formula & case & method & remark & computed largest E_g near the Fermi energy [eV] & computed HOMO-LUMO energy gap ΔE_HL [eV] \\
\hline
palmierite-type Ba₃Nb₂O₈ & Ce_Nb defect, 1/4 substitution & HSE06 hybrid DFT & doubtful: the run may have ended in a false, metastable or unconverged electronic or spin state & 3.002 & 0.000 \\